DFT results

compound	system	method	remark	result
NH<sub>2</sub>/NH-terminated β-Si<sub>3</sub>N<sub>4</sub>(0001) (6.0 NH<sub>2</sub> nm⁻², 6.0 NH nm⁻²)	reaction N-H* + ZrCl4 → N-ZrCl3* + HCl (first ligand exchange), 1.50 nm² cell	ωB97M-V//r²SCAN+rVV10 with a CCSD(T) cluster correction	r2SCAN+rVV10 missed its lab check on barriers; a higher saddle may lie on the way	transition-state energy (relative to the separated reactants) -0.64 eV; reverse barrier (from an intermediate) 0.69 eV
a-Al<sub>2</sub>O<sub>3</sub> with a surface OH coverage of 7.2 per nm²	reaction O-H* + MoO2Cl2 → O-MoO2Cl* + HCl at a full inhibitor layer of benzenethiol (bound by PhSH + OH* → C6H5S* + H2O; 2.7 per nm²), less one molecule per cell,, 1.11 nm² cell	r²SCAN+rVV10	not checked against measurements; one patch of a glass that a learned potential made; the slab has a lower form	transition-state energy (relative to the separated reactants) -0.09 eV; activation barrier (from the adsorbed state) 1.25 eV; reaction energy (from the separated reactants to the adsorbed products) -0.38 eV; reaction energy (from the separated reactants to the separated products) -0.17 eV
bare W(110)	reaction [C2H6N]* + Ru(EtCp)2 → EtCp* + [C2H6N]Ru(EtCp) (Ru(EtCp)2 = bis(ethylcyclopentadienyl)ruthenium) at a full inhibitor layer of bis(dimethylamino)dimethylsilane (bound by SiMe2(NMe2)2 → SiC4H12N* + C2H6N*; 1.3 per nm²), 1.48 nm² cell	rev-vdW-DF2//r²SCAN+rVV10	not checked against measurements; from a constrained structure, not a true saddle	transition-state energy (relative to the separated reactants) 4.19 eV; activation barrier (from the adsorbed state) 4.82 eV
clean Ru(0001) surface	reaction MoCl5 → MoCl4* + Cl* at a full inhibitor layer of butylphosphonic acid (bound by BuPO3H2 → PC4H10O3* + ½ H2; 5.7 per nm²), less one molecule per cell,, 1.57 nm² cell	optB88-vdW//r²SCAN+rVV10	not checked against measurements; from a constrained structure, not a true saddle; includes a rearrangement of the surface; other bonds change too; the inhibitors move aside, over an unknown barrier; the reference layer relaxed to a lower form; the top may be a constrained point on the way into the layer	transition-state energy (relative to the separated reactants) 0.48 eV; shift of the transition-state energy by the inhibitor (inhibited less uninhibited surface, each at its best site) 5.44 eV
clean TiN(100) surface	reaction [C4H9S]* + Mo(C6H6)2 → [C4H9S]Mo(C6H6)* + C6H6 at a full inhibitor layer of butanethiol (bound by BuSH → C4H9S* + ½ H2; 5.6 per nm²), less one molecule per cell,, 1.78 nm² cell	optB88-vdW//r²SCAN+rVV10	not checked against measurements; a structure isn't fully relaxed; from a constrained structure, not a true saddle; the reference layer relaxed to a lower form	transition-state energy (relative to the separated reactants) 2.75 eV
bare Cu(111)	reaction [C4H4N]* + Hf(NMe2)4 → NMe2* + [C4H4N]Hf(NMe2)3* (Hf(NMe2)4 = tetrakis(dimethylamido)hafnium) at a full inhibitor layer of pyrrole (bound by pyrrole → C4H4N* + ½ H2; 4.0 per nm²), less one molecule per cell,, 1.48 nm² cell	optB88-vdW//r²SCAN+rVV10	not checked against measurements	transition-state energy (relative to the separated reactants) -1.01 eV; activation barrier (from the adsorbed state) 0.35 eV; reaction energy (from the separated reactants to the adsorbed products) -1.53 eV
a-HfO<sub>2</sub> with a surface OH coverage of 6.7 per nm²	reaction [C4H9S]* + Hf(OtBu)4 → OtBu* + [C4H9S]Hf(OtBu)3 (Hf(OtBu)4 = tetrakis(tert-butoxo)hafnium) at a full inhibitor layer of butanethiol (bound by BuSH + OH* → C4H9S* + H2O; 3.3 per nm²), 1.19 nm² cell	rev-vdW-DF2//r²SCAN+rVV10	not checked against measurements; from a constrained structure, not a true saddle; one patch of a glass that a learned potential made	transition-state energy (relative to the separated reactants) 1.18 eV
bare Mo(110)	reaction MoCl5 → MoCl4* + Cl* at a full inhibitor layer of phenol (bound by phenol → C6H5O* + ½ H2; 2.6 per nm²), 1.54 nm² cell	optB88-vdW//r²SCAN+rVV10	not checked against measurements	transition-state energy (relative to the separated reactants) -0.70 eV; reaction energy (from the separated reactants to the adsorbed products) -0.79 eV
low-k organosilicate glass (SiCOH) with a 1:3 CH3:Si ratio (Si<sub>30</sub>C<sub>10</sub>O<sub>55</sub>H<sub>30</sub> supercell)	reaction Si-O + HF → Si-F + H-O of one molecule with one Si-O bond, at one 1.64 Å bond picked for a low transition state, with the attacked Si bonded to 3 O and 1 C, and the leaving O to 2 Si at an angle of 124° to the bond	rev-vdW-DF2 on r²SCAN+rVV10 geometries	barely checked against measurements; the glass is a bond-switching model; probably about 0.2 eV too low, to judge by coupled cluster on molecules	transition-state energy (relative to the free gas and the empty glass) 0.57 eV; activation barrier (from the molecule's lowest state beside the bond) 0.94 eV
amorphous SiO2 with 4.1 OH per nm²	reaction [C4H12NSi]* + Ru(PhEt)(Et-chd) → [C4H12NSi]Ru(PhEt)* + Et-chd (Ru(PhEt)(Et-chd) = (1-ethyl-1,4-cyclohexadiene)(ethylbenzene)ruthenium) at a full inhibitor layer of bis(dimethylamino)dimethylsilane (bound by SiMe2(NMe2)2 + H* → SiC4H12N* + C2H7N; 2.1 per nm²), less one molecule per cell,, 1.45 nm² cell	rev-vdW-DF2//r²SCAN+rVV10	not checked against measurements; a spectator ligand has slipped on or left its metal; from a constrained structure, not a true saddle; one patch of a glass that a learned potential made; the reference layer relaxed to a lower form; the slab has a lower form; the true top may be higher	transition-state energy (relative to the separated reactants) 2.60 eV; activation barrier (from the adsorbed state) 3.57 eV
clean Co(0001) surface	reaction Ru(tmm)(CO)3 → C7H5O3Ru* + H* (by C-H scission; Ru(tmm)(CO)3 = tricarbonyl(trimethylenemethane)ruthenium) at a full inhibitor layer of acetic acid (bound by AcOH → C2H3O2* + ½ H2; 6.8 per nm²), less one molecule per cell,, 1.47 nm² cell	r²SCAN+rVV10	not checked against measurements; an unconfirmed saddle; the inhibitors move aside, over an unknown barrier; the top may be a constrained point on the way into the layer	transition-state energy (relative to the separated reactants) 0.86 eV; activation barrier (from the adsorbed state) 1.37 eV; shift of the transition-state energy by the inhibitor (inhibited less uninhibited surface, each at its best site) 3.25 eV
clean NiAl(110) surface	reaction [C6H6N]* + Hf(NMe2)4 → NMe2* + [C6H6N]Hf(NMe2)3 (Hf(NMe2)4 = tetrakis(dimethylamido)hafnium) at a full inhibitor layer of aniline (bound by aniline → C6H6N* + ½ H2; 4.3 per nm²), less one molecule per cell,, 0.92 nm² cell	rev-vdW-DF2//r²SCAN+rVV10	not checked against measurements; from a constrained structure, not a true saddle	transition-state energy (relative to the separated reactants) 1.33 eV
pristine C54-TiSi<sub>2</sub>(001)	reaction HfCl4 → HfCl3* + Cl* at a full inhibitor layer of 3-hexyne (bound by hexyne → C6H9* + H*; 2.6 per nm²), 1.57 nm² cell	r²SCAN+rVV10	not checked against measurements; an unconfirmed saddle; other bonds change too; the slab has a lower form	transition-state energy (relative to the separated reactants) 0.75 eV; activation barrier (from the adsorbed state) 1.21 eV; shift of the transition-state energy by the inhibitor (inhibited less uninhibited surface, each at its best site) 4.15 eV
a-WO<sub>3</sub> with 4.1 OH/nm² (W native oxide model)	reaction MoCl5 → MoCl4* + Cl* at a full inhibitor layer of bis(dimethylamino)dimethylsilane (bound by SiMe2(NMe2)2 + 2 H* → SiC4H13N* + C2H7N; 2.0 per nm²), 1.46 nm² cell	optB88-vdW//r²SCAN+rVV10	not checked against measurements; from a constrained structure, not a true saddle; one patch of a glass that a learned potential made; other bonds change too; the reference layer relaxed to a lower form	transition-state energy (relative to the separated reactants) -0.33 eV; shift of the transition-state energy by the inhibitor (inhibited less uninhibited surface, each at its best site) 0.49 eV
BPSG with an atomic ratio B:P:Si = 3:2:14 (modeled as Si<sub>28</sub>B<sub>6</sub>P<sub>4</sub>O<sub>75</sub>)	reaction P-O + H2O → P-OH + H-O of one molecule with one P-O bond, lowest found in a search over such bonds	r²SCAN on r²SCAN+rVV10 geometries	barely checked against measurements; the glass is a bond-switching model; probably about 0.2 eV too low, to judge by coupled cluster on molecules; a higher saddle may lie on the way; the H passes by way of another atom	transition-state energy (relative to the free gas and the empty glass) 0.88 eV
a-Si<sub>2</sub>N<sub>2</sub>O with mixed termination (1.7 NH<sub>2</sub> + 3.4 OH + 3.4 NH per nm²)	reaction N-H* + MoCl5 → N-MoCl4* + HCl at a full inhibitor layer of (dimethylamino)trimethylsilane (bound by SiMe3(NMe2) + H* → SiC3H9* + C2H7N; 2.5 per nm²), 1.18 nm² cell	optB88-vdW//r²SCAN+rVV10	not checked against measurements; its edge-sharing tetrahedra may be unusually reactive; one patch of a glass that a learned potential made; the slab has a lower form	transition-state energy (relative to the separated reactants) -0.01 eV; activation barrier (from the adsorbed state) 0.74 eV; shift of the transition-state energy by the inhibitor (inhibited less uninhibited surface, each at its best site) 0.50 eV; reaction energy (from the separated reactants to the separated products) 0.28 eV